Calculated properties

1. Ba2IrSi5 in Amm2, orthorhombic: DFT (PBE) E_f -0.46 eV per atom
2. Ga3PSe3 in Pc, monoclinic: DFT (r2SCAN) volumetric mass density 4.81 g/cm³, signed distance to the hull of all other phases (positive above) 5 meV atom⁻¹, crystal binding energy relative to isolated atoms 3.43 eV per atom
3. Rb3MnO3 in C2/m, monoclinic, double counting: following, kelvin: 600: PBEsol+DMFT at 600 K, paramagnetic paramagnetic bandgap E_g calculated with DMFT 0.9 eV, largest dynamically screened local magnetic moment along a single axis in the paramagnetic phase (DMFT) 3.8 Bohr magnetons, largest unscreened (instantaneous) local moment along one axis within DMFT 3.92 Bohr magnetons
4. NaMnSe2 in P3m1, trigonal: r2SCAN+rVV10 largest atom-resolved magnetic moment 3.98 Bohr magnetons, magnetisation μ_0M 0.48 T, magnitude of the spin polarisation P at the Fermi energy 100 %, energy gain of the FM state over the most stable alternative spin configuration 5 meV per magnetic atom
5. CsBaInThTe5 in Cmc2_1, orthorhombic: r2SCAN+rVV10 net magnetic moment μ 0.00 μ_B/atom
6. Li2CrCl2F2 in Fdd2: r2SCAN+U max. AM spin splitting 0.16 eV, mean altermagnetic spin-splitting energy ⟨ΔE⟩ 0.053 eV, energy gain of the most stable altermagnetic configuration over the lowest non-altermagnetic one 2.5 meV per magnetic atom
7. K2MgBr4 in Cmmm, orthorhombic: r2SCAN+rVV10 volumetric mass density 2.78 g/cm³, signed distance to the hull of all other phases (positive above) 52 meV atom⁻¹, crystal binding energy relative to isolated atoms 3.20 eV per atom
8. KFeMo2O8 in P-3m1, trigonal: hybrid DFT (HSE06) calculated direct band gap 3.89 eV
9. Th3Co2Ga4Ge3 in Cmmm, orthorhombic: DFT (r2SCAN) volumetric mass density 9.30 g/cm³, crystal binding energy relative to isolated atoms 4.76 eV per atom, DOS(E_F) 0.602 per eV per atom
10. LiCrSe2 in Fd-3m, cubic: DFT (PBE) largest atom-resolved magnetic moment 2.87 Bohr magnetons, magnetisation μ_0M 0.47 T, energy gain of the FM state over the most stable alternative spin configuration 7 meV per magnetic atom
11. YAuIn in P-62m, hexagonal: DFT (PBE) bulk modulus B 84 GPa
12. NaBa2AgH6 in Fm-3m, cubic: AFQMC on cohesion (with the RPA's size correction) AFQMC atomization energy per atom 2.54 eV per atom, relative correlation contribution to the cohesive energy 34 %
13. Os2MnSn in Fm-3m, cubic: DFT (r2SCAN) largest atom-resolved magnetic moment 3.47 Bohr magnetons, magnetisation μ_0M 0.00 T, magnitude of the spin polarisation P at the Fermi energy 0.0 %, energy gain of the FM state over the most stable alternative spin configuration -61 meV per magnetic atom
14. TlCuHfS3 in Cmcm, orthorhombic: hybrid DFT (HSE06) calculated direct band gap 1.77 eV
15. Ir6Sn5B2 in P-62m, hexagonal: DFT (PBE) bulk modulus B 172 GPa
16. ScCo3C in Pm-3m, compare: mixture: BEEF-vdW formation energy calculated with the BEEF-vdW functional -0.236 eV per atom, standard deviation σ_BEEF of the formation energy E_f 0.097 eV per atom, ensemble error estimate for the energy with respect to the mixture of competing phases 57 meV atom⁻¹, fraction of the ensemble in which it is lower in energy than the mixture of competing phases 55 %
17. Cs3AlO3 in C2/m, monoclinic: r2SCAN+rVV10 E_f -2.16 eV per atom
18. RbAlF4 in Pmmn, orthorhombic: DFT (r2SCAN) volumetric mass density 3.83 g/cm³, signed distance to the hull of all other phases (positive above) -20 meV atom⁻¹, crystal binding energy relative to isolated atoms 4.96 eV per atom
19. TiTa3C4 in Pm-3m, cubic: DFT (r2SCAN) E_f -0.81 eV per atom
20. K2CaBeP2 in Ibam, orthorhombic: DFT (r2SCAN) net magnetic moment μ 0.00 μ_B/atom
21. ScAcS3 in Pnma, orthorhombic: r2SCAN+rVV10 volume 23.7 A^3/atom
22. KYGeS4 in P2_1, monoclinic: r2SCAN+rVV10 E_f -1.47 eV per atom
23. Tl3BS3 in C2/c, monoclinic: DFT (r2SCAN) net magnetic moment μ 0.00 μ_B/atom
24. Zr4HgF2 in P-3m1: DFT (r2SCAN) volume 19.5 A^3/atom